{"compound": "bare W(110) surface", "system": "reaction HfCp(NMe2)3 → C11H22HfN3* + H* (by C-H scission; HfCp(NMe2)3 = (cyclopentadienyl)tris(dimethylamido)hafnium) at a full inhibitor layer of trimethoxy(propyl)silane (bound by Si(nPr)(OMe)3 → SiC5H13O2* + CH2O* + ½ H2; 2.0 per nm²), cell footprint 1.48 nm², gas pressure set to 10 Pa", "method": "transition-state theory on optB88-vdW//r2SCAN+rVV10", "remark": "not checked against measurements; the inhibitors move aside, over an unknown barrier; with estimated vibrations", "Arrhenius activation energy of the reaction from the adsorbed state (250 °C) [eV]": 1.61, "log10 of the rate constant of the reaction from the adsorbed state in s⁻¹ (250 °C)": -7.3, "log10 of the reaction probability per collision (250 °C)": -16.3}
{"compound": "bare Ru(0001) surface", "system": "reaction [C5H6O2]H* + HfCp(NMe2)3 → [C5H6O2]Hf(C5H5)(NMe2)2* + HNMe2 (HfCp(NMe2)3 = (cyclopentadienyl)tris(dimethylamido)hafnium) at a full inhibitor layer of acetylacetone (enol) (bound by Hacac → C5H7O2* + ½ H2; 2.5 per nm²), less one molecule per cell,, cell footprint 1.57 nm², gas pressure set to 10 Pa", "method": "transition-state theory on optB88-vdW//r2SCAN+rVV10", "remark": "not checked against measurements; with estimated vibrations", "Arrhenius activation energy of the reaction from the adsorbed state (250 °C) [eV]": 0.07, "log10 of the rate constant of the reaction from the adsorbed state in s⁻¹ (250 °C)": 7.7, "log10 of the reverse rate constant in s⁻¹ (250 °C)": 7.6, "log10 of the rate constant of desorption of the gaseous product in s⁻¹ (250 °C)": 12.7, "log10 of the reaction probability per collision (250 °C)": -0.6}